Task: estimate the r²SCAN+rVV10 result for layered hexagonal (held flat) AlN with C on 2.08% of the anion sites and O on 2.08% of the anion sites (stress-free, Al48CN46O cell).
Answer: Q$_{Bader}$(Al), mean 2.53 e, Q$_{Bader}$(N), mean -2.53 e, Q$_{Bader}$(C), mean -3.20 e and Q$_{Bader}$(O), mean -1.80 e

Task: estimate the DD-r²SCAN result for the lanthanum-yttrium pair (La$_{Zr}$–Y$_{Hf}$) in HfZrO$_{4}$ (HZO) (space group Pc) (an ordered alloy, in its lowest form at each charge) (remark: not checked against measurements).
Answer: P$_{min}$ (q = 0), lowest principal value of the elastic dipole tensor P$_{ij}$ (P > 0 for expansion) 24.6 eV, intermediate principal elastic dipole component, charge 0 (sign convention: positive = expansive) 28.8 eV and largest eigenvalue of the defect force-dipole tensor at charge 0 (positive when the defect expands the lattice) 34.4 eV

Q: What does r²SCAN+rVV10 give for Lu-doped polar orthorhombic HfO$_{2}$ (Pca2₁) with Lu on 6.25% of cation sites and charge-compensating vacancies on 1.56% of O sites ((111) film at +2% biaxial strain, one quasi-random Hf30Lu2O63 cell, single domain, axis 1 the long one and 3 along the polarization as counted from fluorite) (remark: not checked against measurements)?
A: The piezoelectric charge constant d$_{33}$,f of a clamped film, perpendicular to the film plane is 0.01 pm/V.

Task: estimate the RPBE result for diffusion of the pair of substitutional Cu and a vacancy on Rh sites along the Σ5 (310)[001] symmetric tilt grain boundary in CsCl-type RhAl (remark: not checked against measurements).
Answer: segregation energy of the defect from the RhAl lattice interior (negative = trapped at the boundary) -1.25 eV

Q: What does hybrid DFT (HSE06) give for an extra hydrogen atom in an interstitial position near the SiO$_{2}$/SiC(11-20) boundary (4H polytype) (1.8 Å into the amorphous SiO2 from interface 1, bonded to 1 O at charge +1, bonded to 1 O at charge -1) (remark: one site in one model; its rebonding leaves an atom further out short of a bond; the defect moves or rebonds away from this site; the H stays a proton, with its electrons on the stack's own atoms; its depth differs with its charge; this method missed its lab check; includes rebonding)?
A: The ΔQ between the relaxed geometries of charge states +1 and -1 is 4.0 amu^½ Å.

Q: What does HISS give for a near-interface H_i at the GaN(0001)/Al$_{2}$SiO$_{5}$ interface (3.9 Å into the GaN from interface 1, the Ga face, (0001), of GaN against Al2SiO5, bonded to 1 N at charge +1, bonded to 3 Ga at charge -1) (remark: one site in one model; shallow levels aren't counted; its depth differs with its charge)?
A: The most stable defect charge state with the Fermi energy at the valence-band maximum of GaN is 1 e and the stable charge state at the CBM of GaN is -1 e.

Task: estimate the DFT-PBEsol result for the band of the O-H stretch of OH bonded to Ga and Mo (one mode per cell) at the reacting site after the step O-H* + MoO2Cl2 → O-MoO2Cl* + HCl on amorphous InGaZnO$_{4}$ with 6.9 OH/nm² (1.2 nm² cell) (remark: not checked against measurements; one small patch, and a learned potential made the glass; the product may have lower forms).
Answer: IR intensity per cell from the dynamic dipole normal to the surface 9.3 km/mol

Q: What does DD-PBE0 on HSE06 geometries give for the manganese-beryllium pair (Mn$_{Ga}$–Be$_{i}$) in wurtzite gallium nitride (charge +1, spin 5/2, about Cs symmetry, nucleus: Mn with 4 N at 1.97 to 2.18 Å and 1 Be at 2.28 Å, part of the defect and with the most spin) (remark: transition-metal guests' couplings missed their lab check; the orbital term is left out, and may be large)?
A: The isotropic hyperfine constant a of ⁵⁵Mn is -50.3 MHz and the uniaxial hyperfine parameter b of manganese-55 (defined by A∥ = a + 2b) is -1.93 MHz.

Q: What does HSE06 on r²SCAN+rVV10 geometries give for non-polar orthorhombic (Pbcn) HfO2 with Ca on 3.12% of the cation sites and Mo on 3.12% of the cation sites (stress-free, one quasi-random Hf30CaMoO64 cell) (remark: not checked against measurements)?
A: The total energy difference with respect to the polar Pca2_1 polymorph is -13.5 meV per formula unit.

Q: What does r²SCAN+rVV10 give for initially bare diamond(100), with symmetric dimers (2×1), after adsorbing 4.0 HCl per nm² (1.01 nm² cell) (remark: from a provisional projection; r2SCAN+rVV10's magnetism here may be an artefact)?
A: The ICOHP(Cl-C), mean for added Cl bonded to 1 C is -8.17 eV and the ⟨ICOBI⟩(Cl–C), added Cl, CN_C = 1 is 0.95.

Task: estimate the optB88-vdW//rev-vdW-DF2 result for the reaction Al(N(CH3)2)2(Me-amd)* → Al(N(CH3)2)2* + Me-amd* on Al-terminated Ni2Al3(10-11) (Me-amd: N,N'-dimethylacetamidinate) (remark: the same calculation in rev-vdW-DF2 missed its lab check; the barrier may be far too high, as the path may not begin at the reactant's lowest pose; no saddle, as the path falls straight to the products).
Answer: barrier along the proposed path, relative to the adsorbed reactant 0.49 eV and barrier along the proposed path, relative to the gas-phase reactant -2.84 eV

Task: estimate the r²SCAN molecular dynamics result for the recoil ejection of Cu from the surface of initially clean Cu(100) with 7.9 Cl atoms added per nm² (kick along the outward normal to the Cu atom, which has 8 Cu-Cu and 2 Cu-Cl bonds to the surface and lies 1.66 Å below the highest atom, 1.01 nm² cell at 0 K, one trajectory after a recoil of 6.237 eV).
Answer: off-normal angle of the CuCl$_{2}$ trajectory as it gets clear of the surface 4 deg, E$_{trans}$,∥(CuCl$_{2}$) on clearing the surface 0.00 eV, rotation-vibration kinetic energy of the CuCl$_{2}$ fragment as it breaks free of the surface 1.11 eV, slab kinetic energy at the moment of CuCl$_{2}$ escape 0.17 eV and max atomic displacement (slab atoms, at the time of CuCl$_{2}$ escape) 0.39 Å

Task: estimate the r²SCAN with semicore states result for a Zn atom (bonded to 4 O at 1.91 to 2.03 Å) (the 3rd highest in coupling of 3 such) in amorphous In-Zn oxide (In:Zn = 1:5) (defect-free, quenched sample 4) (remark: such values missed their lab check; a learned potential made the glass).
Answer: C_Q (e²qQ/h) of ⁶⁷Zn -19.4 MHz

Q: What does r²SCAN with HSE06 band edges give for aluminum-site manganese (Mn$_{Al}$) in monoclinic Al$_{7}$BN$_{8}$ (space group Cm) (an ordered alloy, on the 4b site with 4 N neighbours at a mean 1.90 Å) (remark: less sure for a partly filled d or f shell; the host's gap may be too narrow; this method missed its lab check)?
A: The (+2/+1) thermodynamic transition level above the valence band edge is 1.64 eV, the (+2/+1) thermodynamic transition level below the conduction band edge is 3.44 eV, the (+1/0) thermodynamic transition level above the valence band edge is 1.89 eV, the (+1/0) thermodynamic transition level below the conduction band edge is 3.20 eV, the (0/−1) thermodynamic transition level above the valence band edge is 2.63 eV and the (0/−1) thermodynamic transition level below the conduction band edge is 2.45 eV.

Task: estimate the HISS result for interstitial H in Cu2O (space group Pn-3m) (net spin 0 μB at charge +1 and 1 μB at charge 0, in a metastable form at charge +1) (remark: such values missed their lab check).
Answer: structural relaxation energy of the q = +1 state from the atomic positions of the q = 0 state 0.14 eV, Huang–Rhys factor S for relaxation in charge state +1 from the geometry of charge state 0 5.2, ħΩ (charge +1, +1/0 configuration coordinate) 22 meV, structural relaxation energy of the q = 0 state from the atomic positions of the q = +1 state 0.17 eV, Huang–Rhys factor S for relaxation in charge state 0 from the geometry of charge state +1 6.3 and ħΩ (charge 0, +1/0 configuration coordinate) 23 meV

Task: estimate the TASK result for V_In near the Al$_{2}$O$_{3}$/In-terminated InP(001) interface (3.5 Å into the InP from interface 1, the upper cation-terminated (001) face of InP against Al2O3, at a site bonded to 4 P) (remark: one site in one model; a metastable level in HSE06; the same calculation in HSE06 missed its lab check).
Answer: ε(-2/-3) − E$_{VBM}$, InP 0.91 eV

Q: What does DFT (r2SCAN) give for a Zn atom (neighbours O at 1.97, 2.00 and 2.00 Å; H at 1.57 Å; nearest metal Ga at 2.70 Å; 1.57 Å from the defect) at an O vacancy holding one H (charge -1; as H on metal; the missing O was bonded to 1 Ga and 3 Zn; nearest metals Zn at 1.7 Å, Ga at 1.7 Å, Zn at 1.8 Å, Zn at 2.1 Å and Zn at 3.7 Å) in amorphous Ga-Zn oxide (Ga:Zn = 1:1) (remark: such values missed their lab check; a learned potential made the glass; it may ionize in a larger cell; metals trap two of the electrons)?
A: The C_Q (e²qQ/h) of ⁶⁷Zn is 30.7 MHz and the EFG tensor asymmetry is 0.70.

Task: estimate the DFT (r2SCAN) result for an O atom (bonded to 2 In and 2 Ga; 2.58 Å from the defect) at an O vacancy holding one H (charge -1; as H on metal; the missing O was bonded to 4 In; nearest metals In at 2.1 Å, In at 2.2 Å, In at 2.3 Å, In at 2.4 Å and Ga at 2.7 Å) in amorphous oxide of In and Ga in the atomic ratio 2:1 (remark: not checked against measurements; a learned potential made the glass; it may ionize in a larger cell; metals trap two of the electrons, and in HSE06 such forms are almost never as stable as charge +1; without the cell's charged background, about 0.2 eV higher per unit of positive charge; with the core hole its sign may differ).
Answer: initial-state O 1s core-level shift (CLS) from the mean O binding energy in the defect-free film 0.40 eV and O 1s binding energy shift without final-state effects, relative to the same atom in the absence of the defect 0.00 eV

Task: estimate the r²SCAN with a full core hole result for an O atom (of a hydroxyl; neighbours Zn at 2.04 Å (which has 5 O), In at 2.23 Å (5 O), In at 2.36 Å (6 O); H at 0.992 Å; 0.99 Å from the defect) at interstitial H (charge +1; as a hydroxyl; nearest metals Zn at 2.4 Å, In at 2.6 Å, Zn at 2.7 Å, In at 2.7 Å and In at 2.8 Å) in amorphous oxide of In and Zn in the atomic ratio 5:1 (1 eV broadening, energy scale calibrated to ZnO's measured peak) (remark: such values missed their lab check; a learned potential made the glass).
Answer: E$_{onset}$ (O K-edge, σ = 0.25 Mb) 533.25 eV, centroid energy of the O K-edge absorption spectrum between 528 and 548 eV 539.39 eV and photon energy at the only peak of the oxygen K-edge X-ray absorption spectrum 538.7 eV

Task: estimate the rev-vdW-DF2 result for an ordered monolayer of the alcohol C10H5F17O (R-OH → RO* + ½ H2, R = 1H,1H,2H,2H-perfluorodecyl) on clean (110) facet of RuAl (2.28 molecules per nm², 2 per cell) (remark: not checked against measurements; r2SCAN+rVV10's magnetism here may be an artefact).
Answer: reaction energy per molecule relative to the uncoated surface and gas-phase molecules (negative = favorable) -1.68 eV, area-normalized reaction energy with respect to the uncoated substrate and the vapor (negative values favorable) -3.8 eV/nm² and substrate work function before coating 4.95 eV

Task: estimate the r²SCAN+rVV10 result for one N2 molecule in amorphous Y2O3 (at one cell's bottleneck, in a ring of 4 Y and 4 O atoms, centred 1.33 Å from the nearest atom of the undisturbed glass, closest contact N to O 2.00 Å) (remark: a learned potential made the glass; bonds of the glass change; the gas is partly an ion, which semilocal DFT favours; a lower path may be missing).
Answer: diffusion jump length λ 3.0 Å, maximum host-atom displacement between the endpoints of the migration step 2.1 Å, single-hop migration barrier from the shallower site (coarser settings) 1.05 eV and single-jump E$_{a}$ from the more stable side (coarser settings) 1.16 eV

Task: estimate the r²SCAN+rVV10//rev-vdW-DF2 result for one more H atom on NiAl(110) with Al/Ni termination and 12.8 H per nm² already adsorbed (0.94 nm² cell) (remark: the same calculation in rev-vdW-DF2 missed its lab check on clean surfaces).
Answer: ΔE$_{f}$ (vs. H$_{2}$(g)) -0.11 eV and adsorption energy difference from the bare surface (positive if weaker) 0.34 eV

Q: What does r²SCAN+rVV10 give for the band of the rock of CH3 bonded to Si (mixed with the antisymmetric Si-C stretch of CH3 bonded to Si; the lower in wavenumber of 2 such; 2 modes per cell) at the reacting site after the step SiMe3(NMe2) → SiMe3* + NMe2* on clean (-111) surface of ZrO$_{2}$ in the monoclinic phase (1.3 nm² cell) (remark: such values missed their lab check in r2SCAN+rVV10; the product may have lower forms)?
A: The intensity-weighted average harmonic wavenumber is 754 1/cm and the harmonic band position after H → D exchange is 616 1/cm.

Task: estimate the DFT (r2SCAN) result for aluminum-site rhenium (Re$_{Al}$) in α-alumina (net spin 1 μB at charge -3 and 0 μB at charge -4) (remark: one charge is never the lowest (negative U); an unsure charge correction).
Answer: mass-weighted atomic displacement between the relaxed -3 and -4 charge states 5.11 amu^½ Å and maximum atomic displacement between charge states -3 and -4 0.57 Å